First-principles data

Crystal & Space group & Case & Method & Lowest optical phonon frequency at Γ (imaginary shown as negative) [cm⁻¹] & Average lattice thermal conductivity at 300 K [W/mK] & κph(300 K) perpendicular to the c axis [W/mK] & c-axis component of the lattice thermal conductivity tensor at 300 K [W/mK] & Tr(κL)/3 at 300 K with zero isotopic mass variance [W/mK] \\
\hline
magnesium telluride & R3m & at 1.5 GPa & DFT (PBEsol) & 29.75 & 5.083 & 5.207 & 4.836 & 5.209 \\